First-principles data

Q: What does DFT (PBEsol) give for a 2D sheet of VSnS4?
A: The density of electronic states g(E) within roughly 0.2 eV on either side of the Fermi level is 0.427 states/eV per atom, the spin polarization near the Fermi level is 51.08 % and the max. atomic spin moment m_s is 0.695 μB.

Task: estimate the optB88-vdW result for InPbAsI2 in P-6m2, no. 187.
Answer: density of electronic states g(E) within roughly 0.2 eV on either side of the Fermi level 0.133 states/eV per atom

Task: estimate the PW91 result for Ag2CuSn in Pmn21 (at 15 GPa).
Answer: density of electronic states g(E) within roughly 0.2 eV on either side of the Fermi level 0.226 states/eV per atom

Task: estimate the DFT (PBEsol) result for ordered W0.2Mo0.8 in Fmmm, no. 69 (sheared by +3.6% between the [001] and [010] axes).
Answer: density of electronic states g(E) within roughly 0.2 eV on either side of the Fermi level 0.605 states/eV per atom, strain energy per atom 9.695 meV per atom and shear stress σ_s 5.580 GPa

Q: What does DFT (PBE) give for ordered NiGe0.5Si0.5 in P2_1/m, no. 11 (+2.4% strain applied along the [100] axis)?
A: The density of electronic states g(E) within roughly 0.2 eV on either side of the Fermi level is 0.305 states/eV per atom.

Task: estimate the DFT (PBE) result for ordered NiGe0.25Si0.75 in R3, no. 146 (-1.2% strain applied along the [1-100] axis).
Answer: density of electronic states g(E) within roughly 0.2 eV on either side of the Fermi level 0.384 states/eV per atom, strain energy per atom 0.665 meV per atom and uniaxial tensile stress (negative in compression) -1.701 GPa

Task: estimate the DFT (PBE) result for Pt2Ni2GeSi3 in P4mm, no. 99 (biaxial ε_∥ = +1%, (001) plane).
Answer: density of electronic states g(E) within roughly 0.2 eV on either side of the Fermi level 0.277 states/eV per atom, strain energy per atom 2.041 meV per atom and mean biaxial stress (tension positive) 2.363 GPa

Q: What does PBE+rVV10L give for GaTaCGe in P3m1, no. 156 (at 1.5 gigapascals)?
A: The density of electronic states g(E) within roughly 0.2 eV on either side of the Fermi level is 0.380 states/eV per atom.

Q: What does r2SCAN+rVV10 give for Mo2CSi in R-3m, no. 166?
A: The density of electronic states g(E) within roughly 0.2 eV on either side of the Fermi level is 0.694 states/eV per atom and the average v_F is 4.212 10⁵ m/s.

Task: estimate the DFT (LDA) result for NbMo2CN2 in P-6m2, no. 187 (biaxial ε_∥ = -1%, (11-20) plane).
Answer: density of electronic states g(E) within roughly 0.2 eV on either side of the Fermi level 0.275 states/eV per atom

Q: What does vdW-DF-cx give for V6GaSi in Pm-3, no. 200?
A: The density of electronic states g(E) within roughly 0.2 eV on either side of the Fermi level is 1.589 states/eV per atom, the spin polarization near the Fermi level is -10.99 % and the max. atomic spin moment m_s is 0.198 μB.

Task: estimate the DFT (PBE) result for Sn2Al in I4/mmm, no. 139 (-1.5% strain applied along the [110] axis).
Answer: density of electronic states g(E) within roughly 0.2 eV on either side of the Fermi level 0.558 states/eV per atom and uniaxial tensile stress (negative in compression) 0.873 GPa